{"compound": "SiC", "space_group": "I-43d", "method": "r2SCAN meta-GGA", "net magnetic moment μ [μ_B/atom]": 0.00}
{"compound": "ZnNiB2O5", "space_group": "P-1", "method": "HSE06 hybrid DFT", "remark": "the magnetic order is undecided", "net magnetic moment μ [μ_B/atom]": 0.00}
{"compound": "SrSnF6", "space_group": "P-31c", "method": "rev-vdW-DF2", "net magnetic moment μ [μ_B/atom]": 0.00}
{"compound": "NaNbS6", "space_group": "Cmcm", "method": "r2SCAN meta-GGA", "net magnetic moment μ [μ_B/atom]": 0.00}
{"compound": "Ni3(Se2O7)(SeO4)2", "space_group": "C2/c", "method": "r2SCAN+U+rVV10", "remark": "the magnetic order is undecided", "net magnetic moment μ [μ_B/atom]": 0.00}
{"compound": "Se4S", "space_group": "P3221", "method": "r2SCAN meta-GGA", "net magnetic moment μ [μ_B/atom]": 0.00}
{"compound": "Y4Ge3Si", "space_group": "Pmm2", "method": "r2SCAN meta-GGA", "net magnetic moment μ [μ_B/atom]": 0.00}
{"compound": "MgS2Br4", "space_group": "P21212", "method": "r2SCAN+rVV10", "net magnetic moment μ [μ_B/atom]": 0.00}
{"compound": "Fe4Ir3Al", "space_group": "Immm", "method": "r2SCAN meta-GGA", "net magnetic moment μ [μ_B/atom]": 1.78}
{"compound": "CaSn3", "space_group": "Pm-3m", "method": "DFT (PBEsol)", "net magnetic moment μ [μ_B/atom]": 0.00}
{"compound": "LiMnN", "space_group": "P4/mmm", "method": "r2SCAN meta-GGA", "net magnetic moment μ [μ_B/atom]": 0.00}
{"compound": "PdSn3O8", "space_group": "Cmmm", "method": "r2SCAN+rVV10", "net magnetic moment μ [μ_B/atom]": 0.00}
{"compound": "Na2Zn2Al7P9", "space_group": "Imm2", "method": "r2SCAN+rVV10", "net magnetic moment μ [μ_B/atom]": 0.00}
{"compound": "LaRhPdP", "space_group": "Cmcm", "method": "r2SCAN meta-GGA", "net magnetic moment μ [μ_B/atom]": 0.00}
{"compound": "CsWS3", "space_group": "C2/m", "method": "r2SCAN+rVV10", "net magnetic moment μ [μ_B/atom]": 0.00}
{"compound": "Al5O6(AsO4)", "space_group": "P1", "method": "r2SCAN meta-GGA", "net magnetic moment μ [μ_B/atom]": 0.00}